Simulation summary

AlAs (aluminum arsenide) (F-43m, cubic), (001)[100] shear loading, all other σ_ij = 0; r²SCAN; bond distance r_Al–As (bond with the largest elongation, shear strain 38.5%): 2.517 angstrom